Calculated properties

DFT (LDA) gives hexagonal GaNbSe2Te2 [P-6m2, hexagonal] a computed energy gap of 0.0 eV.